First-principles data

According to r²SCAN+rVV10, an isolated Cu adatom on Ta(110) whose top layer contains Au at a fraction of 1/4 (remark: the added element's arrangement is assumed) has a nearest-neighbor Ta distance at the lowest-energy site of 2.54 Å, a height above the topmost atom of the clean surface at the most stable adsorption site of 1.69 Å, a Bader charge at the most stable site of -0.32 e and an absolute value of the Hirshfeld-projected spin moment on the adatom, most stable site of 0.00 μ_B.